DFT results

Si diffusion along the Σ17 (530)[001] symmetric tilt grain boundary in bcc Mo was studied in DFT (PBEsol) (remark: the same calculation in r2SCAN missed its lab check), where its diffusion activation energy along [001], including any defect formation equals 2.03 eV, its diffusion activation energy along [3-50], including any defect formation equals 2.62 eV, its activation energy difference relative to bulk diffusion, along the easiest direction equals -2.04 eV and its ΔQ + E_seg for the direction of lowest activation energy, with ΔQ = Qgb − Q_bulk equals -2.56 eV.